DFT results

| Formula | Space group | Functional | Result |
|---|---|---|---|
| SO2 | Aea2 | r2SCAN+D3(BJ) | softest optical mode frequency at q = 0 (negative if unstable) 67.17 cm⁻¹ |
| CsK2F3 | P-3m1 | N12 | C33 44.57 GPa; C44 17.58 GPa; VRH Poisson's ratio 0.273; longitudinal wave velocity of the polycrystalline aggregate 3.709 km s⁻¹; transverse sound velocity v_t of the polycrystalline aggregate 2.073 km s⁻¹; θ_D from the mean sound velocity 247.6 K |
| SrNiSn2Ge | I4mm | MACE-MPA-0 (machine-learned potential) | softest optical mode frequency at q = 0 (negative if unstable) 81.03 cm⁻¹ |
| Y4Hf3ZrPb4 | C2/m | r2SCAN | enthalpy of formation -0.46 eV/atom |